First-principles data

Q: What does r²SCAN give for AlFe2GaRu2Ti2 in P-4m2?
A: The volume per atom is 13.4 Å^3/atom.